First-principles data

We ran HSE06 on As substitutional at the Se site of freestanding single-layer 2H-WSe2 and found that its favored charge state with the Fermi energy at the gap centre is -1 e, its stable charge state, max. is 0.00 e and its minimum stable defect charge q_min is -1 e.
When the intralayer Mo interstitial in freestanding monolayer 2H-MoS2 under 2% biaxial tensile strain is calculated with r2SCAN+rVV10, the favored charge state with the Fermi energy at the gap centre is 0.00 e.
When bismuth adatom on a free-standing trigonal-prismatic (2H) WS2 monolayer is calculated with HSE06, the favored charge state with the Fermi energy at the gap centre is 0.00 e, the stable charge state, max. is 1 e and the minimum stable defect charge q_min is 0.00 e.